With HSE06, with r²SCAN's spin-orbit correction, we obtain for BiRb3O4 in R3c (wavelength: 295, thickness: 2000, diameter: 50, bias: 3, gap: HSE06, bands: semilocal) a calculated band gap in the photodiode of 3.30 eV. With HSE06, without spin-orbit coupling, we obtain for alpha-Al2O3 a calculated band gap in the photodiode of 8.10 eV.